Computed values

1. Ru3PtAl4 [R-3m], (11-20) surface, 4.2 Å film: r²SCAN work function 4.8 eV
2. Y6Rh5Cu [Cmmm], (010) surface, 14.3 Å film: LDA work function 3.1 eV
3. 2H-NbTe₂, freestanding sheet, 1L nanosheet: rVV10 work function 5.1 eV
4. Hf6CN5 [Cmmm], (010) surface, 6.8 Å film: HSE (remark: doubtful) work function 2.0 eV
5. Pt₃Bi₄Te₂(10-10) surface [P31m], 18.3 Å slab: HISS work function 4.8 eV
6. BeZnGe₂As₄(100) surface [I-42m], 13.8 Å slab: WC work function 4.4 eV
7. MnAl3 [P42/mnm], (100) surface, 6.2 Å film: r²SCAN work function 4.0 eV
8. EuIn₂Ir₄Ge₄(001) surface [I-42m], 8.7 Å slab: HSE work function 5.0 eV
9. IrSbAs(110) surface [P2₁/c], 8.5 Å slab: TASK work function 4.4 eV
10. MnIr₂Ni₆(010) surface [P-1], 8.5 Å slab: HSE (remark: not the ground state) work function 4.5 eV
11. ZrRh2, (100) film, about 11 Å thick, with Ru for the outermost Rh: HSE (remark: doubtful: this k-mesh is coarse for a metal) work function 3.9 eV
12. Ru₄CuAl₅, (110) surface slab, approximately 9 Å thick, {310} in cubic notation: HSE12s work function 4.4 eV
13. Y₃Pd₂(100) surface [P4/mbm], 7.7 Å slab: GGA-PBEsol work function 3.3 eV
14. FePd6Zn5 [C2/m], (100) surface, 19.6 Å film: HSE work function 4.6 eV
15. Rh₈Cu(110) surface [I4/mmm], 11.3 Å slab: mBEEF work function 5.1 eV
16. MgY2Se3, (001) film, about 9 Å thick (on the ordered crystal's own axes), with Sc for the outermost Y: PBEsol+SOC work function 2.5 eV
17. Ta₂W(10-10) surface [P-3m1], 7.9 Å slab: r2SCAN+SOC work function 3.9 eV
18. Zr3As2 [Pnma], (100) surface, 10.5 Å film: HSE work function 3.8 eV
19. TaNb₂(010) surface [Cmmm], 6.9 Å slab: GGA-PBEsol work function 4.8 eV
20. Ti2ZrMoSe8 [C2/m], sheet, 2 layers: rVV10 work function 5.4 eV
21. CuZnBi(110) surface [F-43m], 8.7 Å slab: r2SCAN+SOC work function 3.8 eV
22. LaRuPdSi₂(100) surface [I-4m2], 8.2 Å slab: MGGAC work function 4.0 eV
23. Rh₅AgIn₄(101) surface [P4/mmm], 6.2 Å slab: r2SCAN+D3(BJ)-ATM work function 4.0 eV
24. CaNiSiGe₂(100) surface [I4mm], 6.3 Å slab: vdW-DF-cx work function 4.2 eV